First-principles data

Task: estimate the HSE06 + spin-orbit coupling result for ordered GeTe0.8Se0.2 (#12).
Answer: undoped conductivity over relaxation time (900 K) 3.1 ×10¹⁸ per Ω m s

Q: What does DFT-HSE06 give for TlHoSe2 (#166)?
A: The undoped conductivity over relaxation time (a, 900 K) is 0.00023 ×10¹⁸ per Ω m s and the undoped conductivity over relaxation time (c, 900 K) is 0.00043 ×10¹⁸ per Ω m s.

Task: estimate the r2SCAN + spin-orbit coupling result for ZnTaO3 (#2).
Answer: undoped conductivity over relaxation time (best conducting, 900 K) 5e-05 ×10¹⁸ per Ω m s, undoped conductivity over relaxation time (second, 900 K) 2.7e-05 ×10¹⁸ per Ω m s and undoped conductivity over relaxation time (third, 900 K) 8.6e-07 ×10¹⁸ per Ω m s

Q: What does HSE06 + spin-orbit coupling give for SrCa2Te3 (#164)?
A: The undoped conductivity over relaxation time (900 K) is 2.8e-05 ×10¹⁸ per Ω m s.

Q: What does HSE06 + spin-orbit coupling give for 3R-CaGe2 (R-3m)?
A: The undoped conductivity over relaxation time (300 K) is 71 ×10¹⁸ per Ω m s, the undoped conductivity over relaxation time (600 K) is 72 ×10¹⁸ per Ω m s and the undoped conductivity over relaxation time (900 K) is 74 ×10¹⁸ per Ω m s.

Task: estimate the HSE06 + spin-orbit coupling result for SrCuScS3 (Cmcm).
Answer: undoped conductivity over relaxation time (a, 900 K) 7.3e-05 ×10¹⁸ per Ω m s, undoped conductivity over relaxation time (b, 900 K) 2.6e-05 ×10¹⁸ per Ω m s and undoped conductivity over relaxation time (c, 900 K) 3.5e-05 ×10¹⁸ per Ω m s

Q: What does HSE06 + spin-orbit coupling give for CdAl4P4Se (#160)?
A: The undoped conductivity over relaxation time (a, 900 K) is 1.3e-05 ×10¹⁸ per Ω m s and the undoped conductivity over relaxation time (c, 900 K) is 4.5e-06 ×10¹⁸ per Ω m s.

Task: estimate the HSE06 + spin-orbit coupling result for Ca5Te4S (Immm).
Answer: undoped conductivity over relaxation time (a, 900 K) 2.9e-05 ×10¹⁸ per Ω m s, undoped conductivity over relaxation time (b, 900 K) 2.3e-05 ×10¹⁸ per Ω m s and undoped conductivity over relaxation time (c, 900 K) 1.5e-05 ×10¹⁸ per Ω m s

Task: estimate the HSE06 + spin-orbit coupling result for low-temperature monoclinic BaBiO3 (P21/c).
Answer: undoped conductivity over relaxation time (best conducting, 300 K) 5.5e-05 ×10¹⁸ per Ω m s, undoped conductivity over relaxation time (second, 300 K) 3.7e-05 ×10¹⁸ per Ω m s and undoped conductivity over relaxation time (third, 300 K) 2.7e-05 ×10¹⁸ per Ω m s

Q: What does HSE06 + spin-orbit coupling give for ordered BaTe0.5Se0.5 (#59)?
A: The undoped conductivity over relaxation time (a, 900 K) is 1.2e-05 ×10¹⁸ per Ω m s, the undoped conductivity over relaxation time (b, 900 K) is 1.4e-05 ×10¹⁸ per Ω m s and the undoped conductivity over relaxation time (c, 900 K) is 9.9e-06 ×10¹⁸ per Ω m s.

Task: estimate the HSE06 + spin-orbit coupling result for Ca3Cu2Zn2P4 (#164).
Answer: undoped conductivity over relaxation time (a, 300 K) 1.6e-05 ×10¹⁸ per Ω m s and undoped conductivity over relaxation time (c, 300 K) 3.7e-06 ×10¹⁸ per Ω m s

Q: What does r2SCAN + spin-orbit coupling give for alpha-FeP4 (remark: The undoped crystal's own electrons and holes change the coefficient by 10 μV/K or more up to 10¹⁸ per cm³ at 900 K, and the second set's often at heavier doping and lower temperature too. Those values hang on the gap, and on giving electrons and holes the same relaxation time. r2SCAN usually makes a gap too narrow)?
A: The undoped conductivity over relaxation time (best conducting, 600 K) is 7.8e-05 ×10¹⁸ per Ω m s, the undoped conductivity over relaxation time (second, 600 K) is 7.1e-05 ×10¹⁸ per Ω m s and the undoped conductivity over relaxation time (second, 900 K) is 0.0064 ×10¹⁸ per Ω m s.